Within r2SCAN, orthorhombic Ti2NbCo8Al in No. 25 (remark: doubtful) is found to have an electronic density of states near the Fermi level (within about 0.4 eV) of 1.014 states/eV per atom, a spin polarization around the Fermi energy of -27.15 % and a max. atomic spin moment ms of 1.538 μ_B. HfTi2N3 in Immm was studied in PBEsol, where its electronic density of states near the Fermi level (within about 0.4 eV) equals 0.396 states/eV per atom, its intraband plasma frequency ωp (isotropic average) equals 7.106 eV, its bulk resistivity × MFP, directional mean equals 7.188 10⁻¹⁶ Ω m² and its energy of mixing ΔE_mix (reference states: HfN and TiN, both in space group Fm-3m) equals 22.98 meV/atom. trigonal Hf2S2TeSe in No. 156 was studied in LDA (remark: doubtful), where its electronic density of states near the Fermi level (within about 0.4 eV) equals 0.181 states/eV per atom. A neutral N vacancy in rhombohedral Hf2CN in No. 166 (28-atom cell) was studied in PBE, where its electronic density of states near the Fermi level (within about 0.4 eV) equals 0.215 states/eV per atom. orthorhombic Lu2AlGaB8 in No. 38 was studied in r2SCAN (remark: doubtful), where its electronic density of states near the Fermi level (within about 0.4 eV) equals 0.111 states/eV per atom. Within WC, the (10-10) face of hcp aluminum (14.8 Å film) is found to have an electronic density of states near the Fermi level (within about 0.4 eV) of 0.440 states/eV per atom. Experiment gives MnSn2 (I4/mcm) an ordered moment of 2.33 μB (for Mn). MnSn2 in I4/mcm was studied in LDA, where its electronic density of states near the Fermi level (within about 0.4 eV) equals 0.664 states/eV per atom, its spin polarization around the Fermi energy equals -24.82 % and its max. atomic spin moment ms equals 2.887 μ_B. Si substituting for N in InAlNSb in R3m (1 in 7) was studied in LDA, where its electronic density of states near the Fermi level (within about 0.4 eV) equals 0.222 states/eV per atom. In incorporated on the Co sublattice in cubic Ba2CoWO6 in No. 225 (1 in 4) was studied in PBEsol (remark: doubtful), where its electronic density of states near the Fermi level (within about 0.4 eV) equals 0.203 states/eV per atom and its spin polarization around the Fermi energy equals -98.74 %. Within PBE, cubic dititanium carbide in No. 227 is found to have an electronic density of states near the Fermi level (within about 0.4 eV) of 0.545 states/eV per atom. Neutral H at an interstitial site in triclinic Hf2Ti4C3N3 in No. 1 (24-atom cell) was studied in PBEsol, where its electronic density of states near the Fermi level (within about 0.4 eV) equals 0.300 states/eV per atom. A two-dimensional (2D) nanosheet of TaPtS3Se was studied in revPBE, where its electronic density of states near the Fermi level (within about 0.4 eV) equals 0.467 states/eV per atom. fcc copper was studied in PBE, where its electronic density of states near the Fermi level (within about 0.4 eV) equals 0.280 states/eV per atom. Within r2SCAN, hexagonal HfMoN2 in No. 187 is found to have an electronic density of states near the Fermi level (within about 0.4 eV) of 0.511 states/eV per atom. orthorhombic Nb3SnS8 in No. 44 was studied in PBE+D3(BJ) (remark: doubtful), where its electronic density of states near the Fermi level (within about 0.4 eV) equals 0.572 states/eV per atom. Within PBEsol, cubic Co3RuSi8 in No. 221 is found to have an electronic density of states near the Fermi level (within about 0.4 eV) of 0.404 states/eV per atom, a Voigt–Reuss–Hill shear modulus of 52.34 GPa, a modulus of elasticity (Hill average) of 144.0 GPa and a highest phonon frequency at q = 0 for the cell used in the calculation of 446.3 cm^-1. Within PBEsol, Zn incorporated on the Al sublattice (site 2 of 2) in orthorhombic NbAl in No. 65 (8.33% Zn) is found to have an electronic density of states near the Fermi level (within about 0.4 eV) of 0.541 states/eV per atom. Within r2SCAN, ZrAl3-type Pd3Tl in I4/mmm (remark: doubtful) is found to have an electronic density of states near the Fermi level (within about 0.4 eV) of 0.377 states/eV per atom. A neutral C vacancy in Hf5C2N3 in C2/m (30-atom cell) was studied in r2SCAN, where its electronic density of states near the Fermi level (within about 0.4 eV) equals 0.245 states/eV per atom. Within rev-vdW-DF2, a neutral Ta-on-Nb antisite in rhombohedral TaNbCN in No. 160 (28-atom cell) is found to have an electronic density of states near the Fermi level (within about 0.4 eV) of 0.307 states/eV per atom. Au incorporated on the Ni sublattice in L12 PdNi3 in No. 221 (8.33% Au) was studied in PBE, where its electronic density of states near the Fermi level (within about 0.4 eV) equals 1.505 states/eV per atom, its spin polarization around the Fermi energy equals -66.51 %, its M_tot per cell equals 8.811 μ_B and its max. atomic spin moment ms equals 0.753 μ_B. Within r2SCAN, Zr incorporated on the Hf sublattice (next to 2 C and 4 N) in orthorhombic Hf4CN3 in No. 65 (25% Zr) is found to have an electronic density of states near the Fermi level (within about 0.4 eV) of 0.253 states/eV per atom. Cr incorporated on the vanadium sublattice (site 2 of 2) in trigonal TaNb2V2N5 in No. 156 (25% Cr) was studied in PW91 (remark: doubtful: the average over energy may be far from the value at the Fermi level itself, and can even change the other way), where its electronic density of states near the Fermi level (within about 0.4 eV) equals 0.261 states/eV per atom. A neutral As-on-Ni antisite (next to 3 As and 3 Se) in rhombohedral Ni4As3Se5 in No. 146 (24-atom cell) was studied in WC, where its electronic density of states near the Fermi level (within about 0.4 eV) equals 0.500 states/eV per atom.